Computed values

| Formula | Case | Theory | Remark | Core-level In 3d binding-energy shift (relative to its element's mean in the defect-free film) [eV] |
|---|---|---|---|---|
| glassy InGaZnO4 | In atom (with a share of the trapped electrons; neighbours O at 2.10, 2.17 and 2.22 Å; nearest metal Ga at 2.57 Å; 5.11 Å from the defect) at an O vacancy holding one H (charge -1; as H on metal; the missing O was bonded to 1 In, 1 Ga and 2 Zn; nearest metals Zn at 1.9 Å, Zn at 2.1 Å, In at 2.7 Å, Ga at 2.7 Å and Zn at 3.1 Å) | r²SCAN ΔSCF | not checked against measurements; a learned potential made the glass; metals trap two of the electrons, and in HSE06 such forms are almost never as stable as charge +1; without the cell's charged background, about 0.2 eV higher per unit of positive charge | -0.51 |